Simulation summary

r2SCAN shifted to the HSE06 gap run on DyKO2 (space group R-3m) (remark: 4f levels left out) finished: optical absorption edge at 1 μm⁻¹ (direct transitions only) = 5.66 eV, computed absorption onset relative to the band gap = 0.13 eV, optical absorption edge at 10 μm⁻¹ (direct transitions only) = 5.76 eV, absorption coefficient at 589 nm from direct transitions = 0.00 per μm, ideal solar cell efficiency for a 0.5 μm thick absorber with direct absorption only = 0.0 %
r2SCAN+rVV10 shifted to the HSE06 gap run on C12H13CsO9 (space group P-1) finished: optical absorption edge at 1 μm⁻¹ (direct transitions only) = 5.61 eV, computed absorption onset relative to the band gap = 0.04 eV, optical absorption edge at 10 μm⁻¹ (direct transitions only) = 6.49 eV, absorption coefficient at 589 nm from direct transitions = 0.00 per μm, ideal solar cell efficiency for a 0.5 μm thick absorber with direct absorption only = 0.0 %
r2SCAN shifted to the HSE06 gap run on GdHOSe (space group P2_1/m) finished: optical absorption edge at 1 μm⁻¹ (direct transitions only) = 3.85 eV, computed absorption onset relative to the band gap = 0.72 eV, optical absorption edge at 10 μm⁻¹ (direct transitions only) = 4.18 eV, absorption coefficient at 589 nm from direct transitions = 0.00 per μm, ideal solar cell efficiency for a 0.5 μm thick absorber with direct absorption only = 0.1 %
r2SCAN shifted to the HSE06 gap run on O4SmTa (space group C2/c) (remark: 4f levels left out) finished: optical absorption edge at 1 μm⁻¹ (direct transitions only) = 5.97 eV, computed absorption onset relative to the band gap = 0.27 eV, optical absorption edge at 10 μm⁻¹ (direct transitions only) = 6.27 eV, absorption coefficient at 589 nm from direct transitions = 0.00 per μm, ideal solar cell efficiency for a 0.5 μm thick absorber with direct absorption only = 0.0 %
r2SCAN+U+rVV10 shifted to the HSE06 gap run on Cl9Cs3Mn2Sr (space group P-3m1) finished: optical absorption edge at 1 μm⁻¹ (direct transitions only) = 5.86 eV, computed absorption onset relative to the band gap = 0.04 eV, optical absorption edge at 10 μm⁻¹ (direct transitions only) = 6.17 eV, absorption coefficient at 589 nm from direct transitions = 0.00 per μm, ideal solar cell efficiency for a 0.5 μm thick absorber with direct absorption only = 0.0 %
r2SCAN+rVV10 shifted to the HSE06 gap run on Na2SiO2(OH)2·5H2O (space group P2_1) finished: optical absorption edge at 1 μm⁻¹ (direct transitions only) = 7.29 eV, computed absorption onset relative to the band gap = 0.64 eV, optical absorption edge at 10 μm⁻¹ (direct transitions only) = 8.16 eV, absorption coefficient at 589 nm from direct transitions = 0.00 per μm, ideal solar cell efficiency for a 0.5 μm thick absorber with direct absorption only = 0.0 %
r2SCAN shifted to the HSE06 gap run on K2NaNpO5 (space group Immm) finished: optical absorption edge at 1 μm⁻¹ (direct transitions only) = 4.21 eV, computed absorption onset relative to the band gap = 1.15 eV, optical absorption edge at 10 μm⁻¹ (direct transitions only) = 4.26 eV, absorption coefficient at 589 nm from direct transitions = 0.00 per μm, ideal solar cell efficiency for a 0.5 μm thick absorber with direct absorption only = 0.2 %
r2SCAN+U shifted to the HSE06 gap run on F6KTl2V (space group P2_1/c) finished: optical absorption edge at 1 μm⁻¹ (direct transitions only) = 3.70 eV, computed absorption onset relative to the band gap = 0.16 eV, optical absorption edge at 10 μm⁻¹ (direct transitions only) = 6.94 eV, absorption coefficient at 589 nm from direct transitions = 0.00 per μm, ideal solar cell efficiency for a 0.5 μm thick absorber with direct absorption only = 0.2 %
r2SCAN+U shifted to the HSE06 gap run on Cu3Cr4(PO4)6 (space group P-1) finished: optical absorption edge at 1 μm⁻¹ (direct transitions only) = 3.26 eV, computed absorption onset relative to the band gap = 0.01 eV, optical absorption edge at 10 μm⁻¹ (direct transitions only) = 3.43 eV, absorption coefficient at 589 nm from direct transitions = 0.00 per μm, ideal solar cell efficiency for a 0.5 μm thick absorber with direct absorption only = 2.4 %
r2SCAN+rVV10 shifted to the HSE06 gap run on BiCl4I (space group C2/c) finished: optical absorption edge at 1 μm⁻¹ (direct transitions only) = 3.36 eV, computed absorption onset relative to the band gap = 0.20 eV, optical absorption edge at 10 μm⁻¹ (direct transitions only) = 3.67 eV, absorption coefficient at 589 nm from direct transitions = 0.00 per μm, ideal solar cell efficiency for a 0.5 μm thick absorber with direct absorption only = 1.9 %
r2SCAN+U shifted to the HSE06 gap run on AcCrO4Sr (space group I4mm) finished: optical absorption edge at 1 μm⁻¹ (direct transitions only) = 4.46 eV, computed absorption onset relative to the band gap = 0.57 eV, optical absorption edge at 10 μm⁻¹ (direct transitions only) = 5.53 eV, absorption coefficient at 589 nm from direct transitions = 0.00 per μm, ideal solar cell efficiency for a 0.5 μm thick absorber with direct absorption only = 0.0 %
r2SCAN+U shifted to the HSE06 gap run on NH4NaNi3(P2O7)2·2H2O (space group C2/c) finished: optical absorption edge at 1 μm⁻¹ (direct transitions only) = 5.99 eV, computed absorption onset relative to the band gap = 0.19 eV, optical absorption edge at 10 μm⁻¹ (direct transitions only) = 7.36 eV, absorption coefficient at 589 nm from direct transitions = 0.00 per μm, ideal solar cell efficiency for a 0.5 μm thick absorber with direct absorption only = 0.0 %
r2SCAN+rVV10 shifted to the HSE06 gap run on C8H16Cl2N2OPtS (space group P-1) finished: optical absorption edge at 1 μm⁻¹ (direct transitions only) = 5.02 eV, computed absorption onset relative to the band gap = 0.83 eV, optical absorption edge at 10 μm⁻¹ (direct transitions only) = 5.08 eV, absorption coefficient at 589 nm from direct transitions = 0.00 per μm, ideal solar cell efficiency for a 0.5 μm thick absorber with direct absorption only = 0.0 %
r2SCAN+rVV10 shifted to the HSE06 gap run on TlCu(CO3)(OH) (space group P6_3/m) finished: optical absorption edge at 1 μm⁻¹ (direct transitions only) = 4.31 eV, computed absorption onset relative to the band gap = 0.40 eV, optical absorption edge at 10 μm⁻¹ (direct transitions only) = 4.57 eV, absorption coefficient at 589 nm from direct transitions = 0.00 per μm, ideal solar cell efficiency for a 0.5 μm thick absorber with direct absorption only = 0.0 %
r2SCAN shifted to the HSE06 gap + SOC run on YbAl2Cl8 (space group I41/acd) finished: optical absorption edge at 1 μm⁻¹ (direct transitions only) = 3.98 eV, computed absorption onset relative to the band gap = 0.69 eV, optical absorption edge at 10 μm⁻¹ (direct transitions only) = 9.29 eV, absorption coefficient at 589 nm from direct transitions = 0.00 per μm, ideal solar cell efficiency for a 0.5 μm thick absorber with direct absorption only = 0.3 %
r2SCAN+rVV10 shifted to the HSE06 gap run on C10H12O4S (space group P2_1) finished: optical absorption edge at 1 μm⁻¹ (direct transitions only) = 5.27 eV, computed absorption onset relative to the band gap = 0.03 eV, optical absorption edge at 10 μm⁻¹ (direct transitions only) = 5.27 eV, absorption coefficient at 589 nm from direct transitions = 0.00 per μm, ideal solar cell efficiency for a 0.5 μm thick absorber with direct absorption only = 0.0 %
r2SCAN shifted to the HSE06 gap run on AlBeH5 (space group P2_1) finished: optical absorption edge at 1 μm⁻¹ (direct transitions only) = 5.30 eV, computed absorption onset relative to the band gap = 0.52 eV, optical absorption edge at 10 μm⁻¹ (direct transitions only) = 6.46 eV, absorption coefficient at 589 nm from direct transitions = 0.00 per μm, ideal solar cell efficiency for a 0.5 μm thick absorber with direct absorption only = 0.0 %
r2SCAN shifted to the HSE06 gap run on NaBaB9O15 (space group R3c) finished: optical absorption edge at 1 μm⁻¹ (direct transitions only) = 7.96 eV, computed absorption onset relative to the band gap = 0.65 eV, optical absorption edge at 10 μm⁻¹ (direct transitions only) = 8.72 eV, absorption coefficient at 589 nm from direct transitions = 0.00 per μm, ideal solar cell efficiency for a 0.5 μm thick absorber with direct absorption only = 0.0 %
r2SCAN+rVV10 shifted to the HSE06 gap run on CsGaBr4 (space group Pnma) finished: optical absorption edge at 1 μm⁻¹ (direct transitions only) = 4.85 eV, computed absorption onset relative to the band gap = 0.11 eV, optical absorption edge at 10 μm⁻¹ (direct transitions only) = 5.31 eV, absorption coefficient at 589 nm from direct transitions = 0.00 per μm, ideal solar cell efficiency for a 0.5 μm thick absorber with direct absorption only = 0.0 %
r2SCAN+rVV10 shifted to the HSE06 gap run on GdKMnSe3 (space group Cmcm) finished: optical absorption edge at 1 μm⁻¹ (direct transitions only) = 3.12 eV, computed absorption onset relative to the band gap = 0.27 eV, optical absorption edge at 10 μm⁻¹ (direct transitions only) = 3.31 eV, absorption coefficient at 589 nm from direct transitions = 0.00 per μm, ideal solar cell efficiency for a 0.5 μm thick absorber with direct absorption only = 3.3 %
r2SCAN+U shifted to the HSE06 gap run on F7K3W (space group Cm) finished: optical absorption edge at 1 μm⁻¹ (direct transitions only) = 7.17 eV, computed absorption onset relative to the band gap = 3.35 eV, optical absorption edge at 10 μm⁻¹ (direct transitions only) = 8.08 eV, absorption coefficient at 589 nm from direct transitions = 0.00 per μm, ideal solar cell efficiency for a 0.5 μm thick absorber with direct absorption only = 0.0 %
r2SCAN+rVV10 shifted to the HSE06 gap run on Cl6NaThTl (space group P-31c) finished: optical absorption edge at 1 μm⁻¹ (direct transitions only) = 5.62 eV, computed absorption onset relative to the band gap = 0.39 eV, optical absorption edge at 10 μm⁻¹ (direct transitions only) = 5.91 eV, absorption coefficient at 589 nm from direct transitions = 0.00 per μm, ideal solar cell efficiency for a 0.5 μm thick absorber with direct absorption only = 0.0 %
r2SCAN+rVV10 shifted to the HSE06 gap run on C9H13Cl2NO2 (space group P21) finished: optical absorption edge at 1 μm⁻¹ (direct transitions only) = 4.74 eV, computed absorption onset relative to the band gap = 0.04 eV, optical absorption edge at 10 μm⁻¹ (direct transitions only) = 5.54 eV, absorption coefficient at 589 nm from direct transitions = 0.00 per μm, ideal solar cell efficiency for a 0.5 μm thick absorber with direct absorption only = 0.0 %
r2SCAN+rVV10 shifted to the HSE06 gap run on AuNbF10 (space group P-1) finished: optical absorption edge at 1 μm⁻¹ (direct transitions only) = 4.18 eV, computed absorption onset relative to the band gap = 0.24 eV, optical absorption edge at 10 μm⁻¹ (direct transitions only) = 5.23 eV, absorption coefficient at 589 nm from direct transitions = 0.00 per μm, ideal solar cell efficiency for a 0.5 μm thick absorber with direct absorption only = 0.0 %
r2SCAN shifted to the HSE06 gap run on AlF6InLi2 (space group Imm2) finished: optical absorption edge at 1 μm⁻¹ (direct transitions only) = 5.36 eV, computed absorption onset relative to the band gap = 0.30 eV, optical absorption edge at 10 μm⁻¹ (direct transitions only) = 5.40 eV, absorption coefficient at 589 nm from direct transitions = 0.00 per μm, ideal solar cell efficiency for a 0.5 μm thick absorber with direct absorption only = 0.0 %
r2SCAN shifted to the HSE06 gap run on CaF6Na2Pb (space group R3) finished: optical absorption edge at 1 μm⁻¹ (direct transitions only) = 6.18 eV, computed absorption onset relative to the band gap = 0.01 eV, optical absorption edge at 10 μm⁻¹ (direct transitions only) = 6.58 eV, absorption coefficient at 589 nm from direct transitions = 0.00 per μm, ideal solar cell efficiency for a 0.5 μm thick absorber with direct absorption only = 0.0 %
r2SCAN+rVV10 shifted to the HSE06 gap run on GeO (space group Imm2) finished: optical absorption edge at 1 μm⁻¹ (direct transitions only) = 3.49 eV, computed absorption onset relative to the band gap = 0.30 eV, optical absorption edge at 10 μm⁻¹ (direct transitions only) = 4.06 eV, absorption coefficient at 589 nm from direct transitions = 0.00 per μm, ideal solar cell efficiency for a 0.5 μm thick absorber with direct absorption only = 1.3 %
r2SCAN shifted to the HSE06 gap run on BiK4O8Sc3 (space group R-3m) finished: optical absorption edge at 1 μm⁻¹ (direct transitions only) = 4.11 eV, computed absorption onset relative to the band gap = 0.62 eV, optical absorption edge at 10 μm⁻¹ (direct transitions only) = 4.11 eV, absorption coefficient at 589 nm from direct transitions = 0.00 per μm, ideal solar cell efficiency for a 0.5 μm thick absorber with direct absorption only = 0.0 %
r2SCAN shifted to the HSE06 gap run on LiNbO3-type MgO3Ti finished: optical absorption edge at 1 μm⁻¹ (direct transitions only) = 5.32 eV, computed absorption onset relative to the band gap = 0.20 eV, optical absorption edge at 10 μm⁻¹ (direct transitions only) = 5.34 eV, absorption coefficient at 589 nm from direct transitions = 0.00 per μm, ideal solar cell efficiency for a 0.5 μm thick absorber with direct absorption only = 0.0 %
r2SCAN+rVV10 shifted to the HSE06 gap run on BaGeS3 (space group C2/m) finished: optical absorption edge at 1 μm⁻¹ (direct transitions only) = 3.51 eV, computed absorption onset relative to the band gap = 0.31 eV, optical absorption edge at 10 μm⁻¹ (direct transitions only) = 4.02 eV, absorption coefficient at 589 nm from direct transitions = 0.00 per μm, ideal solar cell efficiency for a 0.5 μm thick absorber with direct absorption only = 1.3 %
r2SCAN shifted to the HSE06 gap run on Ge4Li10O16Zn3 (space group P1) finished: optical absorption edge at 1 μm⁻¹ (direct transitions only) = 5.29 eV, computed absorption onset relative to the band gap = 0.09 eV, optical absorption edge at 10 μm⁻¹ (direct transitions only) = 5.75 eV, absorption coefficient at 589 nm from direct transitions = 0.00 per μm, ideal solar cell efficiency for a 0.5 μm thick absorber with direct absorption only = 0.0 %
r2SCAN shifted to the HSE06 gap run on HfO4Zr (space group P-1) finished: optical absorption edge at 1 μm⁻¹ (direct transitions only) = 5.46 eV, computed absorption onset relative to the band gap = 0.08 eV, optical absorption edge at 10 μm⁻¹ (direct transitions only) = 6.23 eV, absorption coefficient at 589 nm from direct transitions = 0.00 per μm, ideal solar cell efficiency for a 0.5 μm thick absorber with direct absorption only = 0.0 %